DFT results

(1$\bar{1}$1)-oriented AgSc$_{31}$Se$_{32}$S$_{16}$ surface (space group P$\bar{1}$, No. 2) by r2SCAN meta-GGA -> surface formation energy 0.52 J m-2
LaCuSb$_2$ (lanthanum copper antimonide) (space group I4/mmm, No. 139), (107) face by r2SCAN meta-GGA -> surface formation energy 0.77 J m-2
Y$_3$Hf$_5$N$_9$ (yttrium hafnium nitride) (space group Cm, No. 8), (20$\bar{1}$) face by r2SCAN meta-GGA -> surface formation energy 1.69 J m-2
CoIn$_3$ intermetallic (space group P4$_2$/mnm, No. 136), (212) face, nonmagnetic calculation by r2SCAN+rVV10 -> surface formation energy 1.10 J m-2
Mo2Tc2C3 (space group P63/mmc), (0001) surface by DFT (PBEsol) -> surface formation energy 3.43 J m-2
ScNbFeAl$_3$ intermetallic (space group R$\bar{3}$m, No. 166), (10$\bar{1}$1) face by r2SCAN meta-GGA -> surface formation energy 1.75 J m-2
(101)-oriented copper germanate surface (space group C2/m, No. 12) by r2SCAN+U+rVV10 -> surface formation energy 0.31 J m-2
HfFeSn (space group F-43m), (110) surface by r2SCAN meta-GGA -> surface formation energy 1.64 J m-2
NiPdBe intermetallic (space group P4/nmm, No. 129), (110) face by r2SCAN+rVV10 -> surface formation energy 2.28 J m-2
NdNiSi (neodymium nickel silicide) (space group P4/nmm, No. 129), (001) face, nonmagnetic calculation by r2SCAN+rVV10 -> surface formation energy 0.72 J m-2
(110)-oriented PbIn$_{16}$Se$_7$S$_{16}$ surface (space group Cmm2, No. 35) by r2SCAN meta-GGA -> surface formation energy 0.36 J m-2
SrYSi2Te6 (space group R3), (0001) surface by r2SCAN+rVV10 -> surface formation energy 0.14 J m-2
Hf$_9$Ta$_7$N$_{24}$ (hafnium tantalum nitride) (space group P2, No. 3), (011) face by r2SCAN meta-GGA -> surface formation energy 1.70 J m-2
(10$\bar{1}$)-oriented Ga$_4$As$_2$O$_9$ surface (space group P2/m, No. 10) by r2SCAN meta-GGA -> surface formation energy 0.81 J m-2
Co$_3$Ru intermetallic (space group P$\bar{6}$m2, No. 187), (0001) face by r2SCAN meta-GGA -> surface formation energy 2.23 J m-2
TmZrGa4 (space group C2/m), (10-3) surface by r2SCAN meta-GGA -> surface formation energy 1.21 J m-2